Simulation summary

HNEtMe adsorbed on bare Ru(0001) (coverage 0.99 per nm², intact) was studied in rev-vdW-DF2, where its minimum N-Ru distance between adsorbate N and surface Ru equals 2.25 Å.
Within RPBE, MeNH2 adsorbed on bare RuAl(110) (molecular adsorption, coverage 1.00 nm⁻²) is found to have a minimum N-Ru distance between adsorbate N and surface Ru of 2.29 Å.